formula; system; method; remark; smallest bond length d(Al–Al) [Å]; max. Al-Al bond distance [Å]; bond length between surface Al and adsorbate Mo [Å]
clean (111) surface of aluminum; "surface Al atom (bonded to 9 Al, and to Mo of the adsorbate; 0.1 Å above the adsorbate-free surface's top heavy atom; one of 3 alike) beside the adsorbed product of the step Mo(CO)6 → Mo(CO)5* + CO*, coverage 0.91 per nm²"; r2SCAN+rVV10; the product may have lower forms; 2.82; 2.94; 3.04